Task: estimate the SCAN result for CoNi (space group P-3m1).
Answer: theoretical band gap 0.00 eV

Task: estimate the DFT-HSE06 result for TaNbO5 (space group Cm) (shear strain of +3% between the [001] and [010] directions).
Answer: mean distance to the nearest neighbour 1.855 Å, shortest distance from O to its first shell of neighbours 1.822 Å and longest distance from O to its first shell of neighbours 2.086 Å